Computed values

Calculations on the mean spectrum of 8 random O atoms in In-Ga-O in the amorphous phase (In:Ga at. ratio 3:1) (sample 3, generated by quenching, no defect introduced, smeared by 1 eV, energy axis anchored to the peak position measured for ZnO) with r²SCAN with half a core hole (remark: not checked against measurements; a learned potential made the glass) yield a peak cross-section of the O K-edge absorption (1st of 2 peaks) of 1.04 Mb and a peak cross-section of the O K-edge absorption (2nd of 2 peaks) of 0.83 Mb.